{"compound": "Ta3W2Mo2(0 0 1) surface", "space_group": "P-1, No. 2", "system": "d_slab = 11.9 Å", "method": "r²SCAN", "mean distance to the nearest neighbour [Å]": 2.665, "distance between the film's outermost nuclei [Å]": 10.69, "shortest distance between two atoms [Å]": 2.578}
{"compound": "TaNb5W2", "space_group": "I4/mmm", "system": "(100) surface, 9.1 Å film", "method": "r²SCAN", "mean distance to the nearest neighbour [Å]": 2.720, "distance between the film's outermost nuclei [Å]": 6.787, "shortest distance between two atoms [Å]": 2.671}
{"compound": "SnPS3", "space_group": "R-3, No. 148", "system": "sheet, 1-layer", "method": "r2SCAN+rVV10", "mean distance to the nearest neighbour [Å]": 2.199, "height between the outermost atoms [Å]": 3.333, "lattice constant a [Å]": 6.574}
{"compound": "high-temperature La2WO6(1 0 0) surface", "system": "d_slab = 11.0 Å", "method": "HSE", "mean distance to the nearest neighbour [Å]": 1.984, "distance between the film's outermost nuclei [Å]": 10.63, "shortest distance between two atoms [Å]": 1.772}
{"compound": "YNbN2(0 1 0) surface", "space_group": "Pnma, No. 62", "system": "d_slab = 4.9 Å", "method": "r²SCAN", "mean distance to the nearest neighbour [Å]": 2.047, "distance between the film's outermost nuclei [Å]": 3.283, "shortest distance between two atoms [Å]": 1.920}
{"compound": "tungsten diarsenide (WAs2)", "space_group": "Cmc21, No. 36", "system": "(0 1 0) surface plane, d_slab = 11.7 Å", "method": "r²SCAN", "mean distance to the nearest neighbour [Å]": 2.488, "distance between the film's outermost nuclei [Å]": 10.79, "shortest distance between two atoms [Å]": 2.379}
{"compound": "Ti4Al(1 0 0) surface", "space_group": "Imma, No. 74", "system": "d_slab = 8.8 Å", "method": "r²SCAN", "mean distance to the nearest neighbour [Å]": 2.671, "distance between the film's outermost nuclei [Å]": 6.715, "shortest distance between two atoms [Å]": 2.553}
{"compound": "BaPt2AsSb(0 1 0) surface", "space_group": "P21/m, No. 11", "system": "d_slab = 9.3 Å", "method": "r²SCAN", "mean distance to the nearest neighbour [Å]": 2.713, "distance between the film's outermost nuclei [Å]": 7.654, "shortest distance between two atoms [Å]": 2.440}
{"compound": "LiTaO3", "space_group": "Cmcm", "system": "(010) surface, 7.5 Å film", "method": "GGA-PBEsol", "mean distance to the nearest neighbour [Å]": 1.857, "distance between the film's outermost nuclei [Å]": 6.029, "shortest distance between two atoms [Å]": 1.778}
{"compound": "selenium (Se)", "system": "(001) film, ~11 Å thick, outermost Se replaced by Te", "method": "rev-vdW-DF2", "mean distance to the nearest neighbour [Å]": 2.580, "height between the outermost atoms [Å]": 9.595, "distance from a replaced site to the nearest atom of the rest of the film [Å]": 2.727}
{"compound": "Ag4Zn5(1 0 0) surface", "space_group": "I4/mmm, No. 139", "system": "d_slab = 16.5 Å", "method": "r²SCAN", "mean distance to the nearest neighbour [Å]": 2.667, "distance between the film's outermost nuclei [Å]": 15.10, "shortest distance between two atoms [Å]": 2.580}
{"compound": "ordered In0.75Ga0.25N(11-20) surface", "space_group": "R-3m, No. 166", "system": "d_slab = 4.8 Å", "method": "r²SCAN", "mean distance to the nearest neighbour [Å]": 2.198, "distance between the film's outermost nuclei [Å]": 3.313, "shortest distance between two atoms [Å]": 2.058}
{"compound": "Hf4MnRh3(1 1 0) surface", "space_group": "P4/mmm, No. 123", "system": "d_slab = 9.1 Å", "method": "GGA-PBEsol", "mean distance to the nearest neighbour [Å]": 2.639, "distance between the film's outermost nuclei [Å]": 7.003, "shortest distance between two atoms [Å]": 2.497}
{"compound": "Nb2V3Mo2(0001) surface", "space_group": "R-3m, No. 166", "system": "d_slab = 6.2 Å", "method": "r²SCAN", "mean distance to the nearest neighbour [Å]": 2.629, "distance between the film's outermost nuclei [Å]": 5.193, "shortest distance between two atoms [Å]": 2.596}
{"compound": "SrRu2GeAs(1 0 0) surface", "space_group": "I4mm, No. 107", "system": "d_slab = 4.2 Å", "method": "r²SCAN", "mean distance to the nearest neighbour [Å]": 2.553, "distance between the film's outermost nuclei [Å]": 2.627, "shortest distance between two atoms [Å]": 2.421}
{"compound": "Hf2RuAu6(0 0 1) surface", "space_group": "C2/m, No. 12", "system": "d_slab = 6.2 Å", "method": "r²SCAN", "mean distance to the nearest neighbour [Å]": 2.783, "distance between the film's outermost nuclei [Å]": 4.320, "shortest distance between two atoms [Å]": 2.642}
{"compound": "Mg4Pt2PdAg(11-20) surface", "space_group": "R-3m, No. 166", "system": "d_slab = 4.5 Å", "method": "r²SCAN", "mean distance to the nearest neighbour [Å]": 2.670, "distance between the film's outermost nuclei [Å]": 2.630, "shortest distance between two atoms [Å]": 2.641}
{"compound": "Sb3Se4", "space_group": "R-3m, No. 166", "system": "sheet, 1-layer", "method": "r2SCAN+D3(BJ)", "mean distance to the nearest neighbour [Å]": 2.829, "height between the outermost atoms [Å]": 9.876, "lattice constant a [Å]": 4.168}
{"compound": "BaY3Ru", "system": "(001) film, roughly 13 angstroms thick, using the ordered phase's crystallographic axes, outermost barium atoms replaced by lanthanum", "method": "GGA-PBEsol", "mean distance to the nearest neighbour [Å]": 2.884, "height between the outermost atoms [Å]": 10.84, "distance from a replaced site to the nearest atom of the rest of the film [Å]": 3.616}
{"compound": "dinickel silicide (Ni2Si)", "space_group": "P4/nmm, No. 129", "system": "(1 0 0) surface plane, d_slab = 8.5 Å", "method": "r²SCAN", "mean distance to the nearest neighbour [Å]": 2.235, "distance between the film's outermost nuclei [Å]": 6.916, "shortest distance between two atoms [Å]": 2.215}
{"compound": "Pd8In(1 1 0) surface", "space_group": "I4/mmm, No. 139", "system": "d_slab = 11.8 Å", "method": "r²SCAN", "mean distance to the nearest neighbour [Å]": 2.767, "distance between the film's outermost nuclei [Å]": 9.864, "shortest distance between two atoms [Å]": 2.764}
{"compound": "ordered Hf0.25Zr0.5Ti0.25N(11-20) surface", "space_group": "P3m1, No. 156", "system": "d_slab = 6.2 Å", "method": "r²SCAN", "mean distance to the nearest neighbour [Å]": 2.083, "distance between the film's outermost nuclei [Å]": 4.657, "shortest distance between two atoms [Å]": 1.950}
{"compound": "dicalcium manganate (Ca2MnO4)", "system": "(010) film, roughly 14 angstroms thick, using the ordered phase's crystallographic axes, outermost calcium atoms replaced by magnesium", "method": "GGA-PBEsol", "mean distance to the nearest neighbour [Å]": 1.992, "height between the outermost atoms [Å]": 12.29, "distance from a replaced site to the nearest atom of the rest of the film [Å]": 1.915}
{"compound": "TiPt", "system": "(110) film, ~8 Å thick, outermost Pt replaced by Pd", "method": "GGA-PBEsol", "mean distance to the nearest neighbour [Å]": 2.550, "height between the outermost atoms [Å]": 6.903, "distance from a replaced site to the nearest atom of the rest of the film [Å]": 2.506}
{"compound": "TlPtAsO6(11-20) surface", "space_group": "P312, No. 149", "system": "d_slab = 10.2 Å", "method": "HSE", "mean distance to the nearest neighbour [Å]": 1.874, "distance between the film's outermost nuclei [Å]": 9.472, "shortest distance between two atoms [Å]": 1.705}
{"compound": "AgCu3In", "space_group": "P-1", "system": "(001) surface, 12.1 Å film", "method": "GGA-PBEsol", "mean distance to the nearest neighbour [Å]": 2.559, "distance between the film's outermost nuclei [Å]": 10.96, "shortest distance between two atoms [Å]": 2.403}
{"compound": "CaPd3Au2(0001) surface", "space_group": "R-3m, No. 166", "system": "d_slab = 14.0 Å", "method": "r²SCAN", "mean distance to the nearest neighbour [Å]": 2.814, "distance between the film's outermost nuclei [Å]": 12.68, "shortest distance between two atoms [Å]": 2.781}
{"compound": "Al2B2P3As(11-20) surface", "space_group": "P3m1, No. 156", "system": "d_slab = 5.3 Å", "method": "HSE", "mean distance to the nearest neighbour [Å]": 2.089, "distance between the film's outermost nuclei [Å]": 4.636, "shortest distance between two atoms [Å]": 1.906}
{"compound": "HgZn3STe3", "space_group": "Amm2", "system": "(010) surface, 12.7 Å film", "method": "HSE", "mean distance to the nearest neighbour [Å]": 2.520, "distance between the film's outermost nuclei [Å]": 13.21, "shortest distance between two atoms [Å]": 2.340}
{"compound": "TiP2O6F2", "space_group": "P-3m1, No. 164", "system": "sheet, 3 layers thick", "method": "HSE06+D3", "mean distance to the nearest neighbour [Å]": 1.546, "height between the outermost atoms [Å]": 18.44, "mean spacing of the layers [Å]": 6.156}
{"compound": "SrPt2CuSi2(10-10) surface", "space_group": "P-3m1, No. 164", "system": "d_slab = 10.8 Å", "method": "r²SCAN", "mean distance to the nearest neighbour [Å]": 2.523, "distance between the film's outermost nuclei [Å]": 9.554, "shortest distance between two atoms [Å]": 2.248}
{"compound": "barium hexafluoronickelate(IV) (BaNiF6)", "system": "(11-20) film, ~11 Å thick, outermost F replaced by Cl", "method": "GGA-PBEsol", "mean distance to the nearest neighbour [Å]": 2.009, "height between the outermost atoms [Å]": 11.77, "distance from a replaced site to the nearest atom of the rest of the film [Å]": 2.346}